crystal & system & theory & remark & result \\
\hline
initially bare monoclinic HfO2(-111), then modified (O replaced by 2 F: 3.1 per nm²) & recoil ejection of HfF from the surface, kick along the outward normal to the group HfF as a whole with ligands that it shared with its neighbours, which has 4 Hf-O, 2 Hf-F and 1 F-Hf bonds to the surface and whose Hf lies 1.78 Å below the highest atom, 1.31 nm² cell at 0 K & RPBE on r²SCAN geometries & not checked against measurements & ΔE for removal of neutral HfF to infinity (all atoms frozen) 19.07 eV \\
Si(111) surface capped with one H per outermost atom and then modified by adding HF at an areal density of 1.7 nm⁻² & recoil ejection of Si(SiH)F2 from the surface, Si(SiH)F$_2$ group with 3 Si–Si bonds to the solid and its Si at 2.98 Å below the outermost atom, launched as a whole along the outward normal, 1.15 nm² surface cell, T = 0 K & DFT-r2SCAN & this method missed its lab check on differences between elements' cohesive energies & ΔE for removal of neutral Si(SiH)F$_2$ to infinity (all atoms frozen) 7.12 eV \\